First-principles data

crystal	space group	system	experiment	functional	remark	electron affinity [eV]
PbCdSnTe3	Imm2	(100) surface, 8.8 Å film	-	HSEsol+SOC	-	4.27
CuInS2 (copper indium disulfide)	Pna2_1	(010)-oriented surface, 3.9 Å thick	CuInS2 (chalcopyrite, I-42d): electron affinity = 4.04 eV	HSE06 hybrid DFT	-	3.62
MoS3SeW	Cm	two-dimensional (2D) nanosheet, 1 layer thick	-	DFT-LDA	doubtful	4.52
Sr2Ta2O7 (strontium pyrotantalate)	C2/m	(110)-oriented surface, 11.2 Å thick	-	vdW-DF3-opt1	-	2.26
LiRb2S4V(010) surface	Fddd	13.0 Å thick	-	HSE06 hybrid DFT	-	3.34
Pb4SnTe5	I4/mmm	(100) surface, 4.5 Å film	-	r2SCAN meta-GGA	-	3.56
TeO3 (tellurium(VI) oxide)	-	N replacing O in a sheet, 1 of 24 replaced	-	HLE17	doubtful	8.45
Cl6LaRb3(010) surface	C2/m	12.0 Å thick	-	TM	-	2.42
RbAu2AsS4	I222	(100) surface, 9.3 Å film	-	HSE06 hybrid DFT	-	3.89
BaCaCdPAs	Cmc21	(110) surface, 12.7 Å film	-	r2SCAN meta-GGA	-	1.87
Pb2S3Sn2Te(100) surface	P-1	20.7 Å thick	-	DFT (PBEsol)	doubtful: the cells may differ in a second way, such as a distortion that only some of them made, so their differences needn't come from the stated change	4.57
Ca3HfN6Zr2(100) surface	C2/m	21.1 Å thick	-	DFT (PBEsol)	-	2.97